Calculated properties

| Formula | Symmetry | Theory | Result |
|---|---|---|---|
| Sn$_3$Pd$_2$Y$_3$ | P$\bar{6}$2m | r²SCAN | mean Bader basin volume (Y) 15.8 Å³; mean Bader basin volume (Pd) 25.0 Å³; mean Bader basin volume (Sn) 30.2 Å³ |
| ReHoSr$_2$O$_6$ | Fm$\bar{3}$m | r²SCAN | plasma frequency 2.03 eV; rms Fermi velocity 2.62 ×10⁵ m/s; resistivity times mean free path 32.5 ×10⁻¹⁶ Ω m²; spin polarisation of current 100 % |
| SnRh$_4$Sc$_3$ | R$\bar{3}$m | r²SCAN | permittivity at 633 nm (ε1) 0.87; permittivity at 633 nm (ε2) 13 |
| Cs2Ce2SeS3 | P3m1 | HSE | computed band gap 2.95 eV |
| CoPa$_2$C$_2$ | I4/mmm | r²SCAN | mean interband ε2 from 800 to 2500 nm 23 |
| C$_9$H$_3$BrOS$_2$ | P$\bar{1}$ | HSE | computed band gap 2.72 eV |
| PaAgCsTe$_4$ | P2$_1$/m | r²SCAN+rVV10 | mean Bader charge (Cs) 0.76 e; mean Bader charge (Ag) 0.01 e; mean Bader charge (Pa) 1.87 e; mean Bader charge (Te) -0.66 e |
| Mg$_5$Sc | Cmmm | r²SCAN | colour CIELAB (L*) 87; colour CIELAB (a*) -1; colour CIELAB (b*) 2; colour CIELAB (C*) 3 |
| VMg$_5$O$_6$ | C2/m | r²SCAN+U | net moment 0.00 μB/atom |
| EuCsTe$_3$O$_8$ | P$\bar{1}$ | r²SCAN | magnetisation 0.30 T |
| Zn$_2$YGdAs$_2$O$_2$ | P4mm | HSE | computed band gap 1.78 eV |
| Ba5Si6 | Cmmm | r²SCAN | permittivity at 633 nm (ε1) 7.0; permittivity at 633 nm (ε2) 8.9 |